Simulation summary

When Bi₂Rh₂NbY (space group Pmn2₁, No. 31) is calculated with r²SCAN, the Frohlich constant for electrons is 0.310, the electron polaron binding energy E_p is 7.8 meV, the electron polaron mass is 0.89 m₀, the Fröhlich coupling constant α for holes is 0.265, the h⁺ polaron binding energy is 6.6 meV and the hole effective mass including the polaron correction is 0.55 m₀.
We ran r2SCAN+U on CoYTeO₆ (space group P3̄1c, No. 163) and found that its Frohlich constant for electrons is 5.50, its electron polaron binding energy E_p is 359 meV, its Fröhlich coupling constant α for holes is 5.95 and its ⟨ħω_LO⟩ is 60 meV.